Computed values

Within PBEsol, SrH2 (Fm-3m) (remark: without LO-TO splitting) is found to have a highest-frequency Γ mode without LO–TO splitting of 859 cm-1.